Simulation summary

Task: estimate the DFT (LDA) result for Y2Cl2I3Br (P1) (remark: without LO-TO splitting).
Answer: highest optical phonon frequency at Γ 265 1/cm